DFT results

Selenium replacing sulfur (Se_S) (site 6 of 8) in MoWTa2S8 [P3m1] (substituted fraction x = 1/32) was studied in v2-sregTM, where its density of states within about 0.4 eV of the Fermi energy equals 0.326 states/eV per atom. Within PBEsol, carbon replacing boron (C_B) in Ni4YB [P6/mmm] (doped with 25% carbon) is found to have a density of states within about 0.4 eV of the Fermi energy of 0.563 states/eV per atom. Within PBEsol, Zr substituting for La in LaPd [Pnma] (6.25% Zr) is found to have a density of states within about 0.4 eV of the Fermi energy of 0.756 states/eV per atom. Manganese replacing nickel (Mn_Ni) in GaNi2Sc3 [P4/mmm] (substituted fraction x = 1/8) was studied in PBEsol, where its density of states within about 0.4 eV of the Fermi energy equals 0.698 states/eV per atom. PdNiTi2 [Cmmm] was studied in WC, where its density of states within about 0.4 eV of the Fermi energy equals 1.254 states/eV per atom. Within PBEsol, a neutral copper-on-bismuth antisite defect (Cu_Bi) in Bi2CuPd9 [P4/mmm] (24 atoms/cell) is found to have a density of states within about 0.4 eV of the Fermi energy of 0.862 states/eV per atom. Ga2Au3Pd3Sr2 [C2/m] was studied in v2-sregTM, where its density of states within about 0.4 eV of the Fermi energy equals 0.402 states/eV per atom. CuAl2-type Sn2Fe was studied in r²SCAN (remark: not the ground state), where its density of states within about 0.4 eV of the Fermi energy equals 0.494 states/eV per atom, its spin polarisation near the Fermi level equals -21.53 % and its largest atomic spin magnetic moment equals 2.463 Bohr magnetons. As measured, Sn2Fe (I4/mcm) has an ordered moment of 1.64 μB (C16 (CuAl2 type), for Fe, 5 K). A neutral titanium-site vacancy (V_Ti) (next to 3 N) in Ti8N4O [P-4m2] (26 atoms/cell) was studied in mTASK, where its density of states within about 0.4 eV of the Fermi energy equals 0.501 states/eV per atom. Silicon replacing germanium (Si_Ge) (next to 4 Ir and 5 Ni) in Ni3IrGe2 [Pmc21] (substituted fraction x = 1/8) was studied in HISS, where its density of states within about 0.4 eV of the Fermi energy equals 0.207 states/eV per atom. Hafnium replacing palladium (Hf_Pd) in L12 Cu3Pd (substituted fraction x = 1/8) was studied in HSE06, where its density of states within about 0.4 eV of the Fermi energy equals 0.260 states/eV per atom. Ga2ZnSc3 [P-3m1] was studied in PBEsol, where its density of states within about 0.4 eV of the Fermi energy equals 0.579 states/eV per atom. Within PBEsol, a neutral silicon-site vacancy (V_Si) (site 10 of 12) in Si6C [R3m] (42 atoms/cell) is found to have a density of states within about 0.4 eV of the Fermi energy of 0.206 states/eV per atom. Aluminum replacing boron (Al_B) in Rh6Fe2B [Fm-3m] (substituted fraction x = 1/4) was studied in r²SCAN, where its density of states within about 0.4 eV of the Fermi energy equals 0.716 states/eV per atom, its spin polarisation near the Fermi level equals 9.96 %, its total magnetization of the cell equals 36.8 Bohr magnetons and its largest atomic spin magnetic moment equals 3.589 Bohr magnetons. CuBa2PoO6 [Fm-3m] was studied in r2SCAN+D3(BJ), where its density of states within about 0.4 eV of the Fermi energy equals 0.258 states/eV per atom. In2Zr [I41/amd] was studied in PBEsol, where its density of states within about 0.4 eV of the Fermi energy equals 0.395 states/eV per atom.